DFT results

Formula & Space group & System & Functional & Remark & Result \\
\hline
ScS2 & P21/c, No. 14 & spin polarization neglected & r2SCAN+rVV10 & - & mean atomic volume 17.4 Å³ per atom \\
chalcopyrite BeSiAs2 & - & - & r²SCAN & - & electronic dielectric permittivity ε_el (r2SCAN meta-GGA) 9.62 \\
LaSn2 & Cmmm, No. 65 & - & r²SCAN & - & bulk modulus B_0 51 GPa \\
InNbS2 & P-6m2, No. 187 & - & r²SCAN & - & G 33 GPa; E 82 GPa \\
Y3GaTe2 & I4/mmm, No. 139 & - & r²SCAN & - & net spin moment 0.00 μB per atom \\
Sc2Ge2O7 & Fd-3m & interstitial H & derived from the study of a defect (r2SCAN, against HSE06's band edges), and from the study of self-trapping (r2SCAN, with the carrier's self-interaction removed) & - & energy change on substituting a proton for a hole -0.85 eV \\
Pd16B3 & C2/c, No. 15 & - & LDA & - & enthalpy of formation -0.21 eV atom⁻¹ \\
La3Re2O9 & P-1, No. 2 & - & r²SCAN & - & enthalpy of formation -2.90 eV atom⁻¹ \\
Cu16Zn7FeSn8Se24S8 & P1 & - & HSE & - & calculated E_g 0.89 eV \\
Ag5Cd8 & I-43m, No. 217 & - & r2SCAN+rVV10 & - & density 9.72 g/cm^3; E_hull (compound itself excluded from the hull) -5 meV per atom; cohesive energy E_c 2.11 eV atom⁻¹; DOS(E_F) 0.14 per eV per atom \\
Si2Se & Cmcm, No. 63 & N interstitial & the study of a defect (r2SCAN+rVV10, against HSE06's band edges) & - & ΔE_f of the defect at midgap under optimal growth conditions for its formation 2.71 eV; energy to form the interstitial from its elemental reservoir at a mid-gap Fermi level 0.37 eV \\
TiTeSe & P3m1, No. 156 & - & r2SCAN+rVV10 & - & bulk modulus B_0 33 GPa \\
(213) Sc4CoRu3 surface & I4/mmm, No. 139 & - & r²SCAN & - & vacuum work function 3.53 eV \\
Sc5MgIn3 & P63/mcm, No. 193 & - & r²SCAN & - & enthalpy of formation -0.46 eV atom⁻¹ \\
Na3Sr2SbO6 & Fddd & - & HSE & - & calculated E_g (direct) 4.17 eV; calculated electronic band gap E_g with SOC included 4.03 eV \\
Cd8Te7Se & F-43m, No. 216 & Ni dopant on a Cd site & the study of a defect in HSE06 (with r2SCAN+rVV10's lattice and size correction) & - & E_A − E_VBM of the defect (HSE06) 1.15 eV; HSE06 trap depth of the deepest defect level, relative to the nearest band edge 0.25 eV \\
Cs2Li2P2Se6 & P21/c, No. 14 & - & HSE & - & calculated E_g (direct) 3.01 eV; calculated electronic band gap E_g with SOC included 2.80 eV \\
Li2Mg6Al & C2/m & - & r²SCAN & - & bulk modulus B_0 37 GPa \\
Zr4FeN2 & Cmcm, No. 63 & - & r²SCAN & - & elongation of the Wulff shape 1.05; flatness of the equilibrium crystal habit 1.05; Wulff area ratio A_{hkl}/A_total for the dominant form 36.7 %; mean surface energy of the equilibrium morphology 1.96 J/m^2; energy of formation for a particle 5 nanometres in size -0.924 eV atom⁻¹; Wulff crystal sphericity 0.93 \\
Ba2W2N5 & P21/c, No. 14 & - & r²SCAN & - & density 7.08 g/cm^3; E_hull (compound itself excluded from the hull) 14 meV per atom; cohesive energy E_c 5.79 eV atom⁻¹; DOS(E_F) 0.33 per eV per atom \\
Sc5Sn2Bi2 & Cmce, No. 64 & - & r2SCAN+rVV10 & - & G 39 GPa; E 99 GPa \\
Zn3BeO4 & I-42m & - & r²SCAN & - & m*_DOS,e 0.29 m_0; hole density-of-states effective mass 3.10 m_0; minimum CB to CB+1 separation ΔE_min around the CBM 3.91 eV; minimum directional electron effective mass 0.29 m_0; electron effective mass in the heaviest direction 0.30 m_0; energy separation between the CBM and the opposite-spin conduction band edge 0.00 eV \\
K24Ag7RhF48 & P-1 & - & r²SCAN & the magnetic order is undecided & maximum atomic magnetic moment μ_max 0.95 μ_B; saturation magnetization 0.09 T; FM stabilisation energy against the most favourable competing order 0.0 meV per magnetic atom \\
SmGaTe2 & R-3m, No. 166 & - & HSE06+D3 & 4f moments left out & net spin moment 0.00 μB per atom \\
La2HfSe5 & Pnma, No. 62 & - & HSE & - & calculated E_g (direct) 1.42 eV; calculated electronic band gap E_g with SOC included 1.31 eV \\
Zn2SeS & P-4m2, No. 115 & - & r2SCAN+rVV10 & - & enthalpy of formation -0.89 eV atom⁻¹ \\
Cs2Pd3S4 & Fmmm, No. 69 & - & HSE & - & calculated E_g 2.35 eV \\
(0001) Nb2C surface & P-3m1, No. 164 & - & r²SCAN & - & E_surf 2.62 J/m^2 \\
MoMnB2 & Amm2, No. 38 & - & r²SCAN & - & net spin moment 0.00 μB per atom \\
Co2Nb4S13 & C2/m, No. 12 & - & r2SCAN+rVV10 & - & enthalpy of formation -0.85 eV atom⁻¹ \\
(100) La2Pd2Al surface & C2/c, No. 15 & - & r²SCAN & - & vacuum work function 2.52 eV \\
Sc3SiS2 & C2/m & - & r²SCAN & 100% if the elements aren't told apart & Wulff area ratio A_{hkl}/A_total for the dominant form 67 % \\